Simulation summary

Formula; Space group; Method; ΔH_mix relative to Li2SnF6 (P321) and Li2SiF6 (P321) [meV atom⁻¹]
Li6Sn2SiF18; P3; r2SCAN+D3(BJ); 6.235